{"compound": "tetragonal Ti3Ta22Hg5", "space_group": "P4", "system": "(001) surface plane", "method": "RPBE", "adsorption energy of H by RPBE [eV]": -0.01, "adsorption energy of OH by RPBE [eV]": 0.29, "adsorption energy of H less that of OH by RPBE [eV]": -0.30}